Calculated properties

Crystal; Symmetry; Functional; Remark; Mixing enthalpy with respect to Cm In6NP3As2 and Cm In6NSb3As2 [meV atom⁻¹]
In6NSbP2As2; Cm, #8; r²SCAN; -; 19.06
In6NSb2PAs2; Cm, #8; MS-PBEl; doubtful: it includes the strain energy of another functional's geometry; 8.867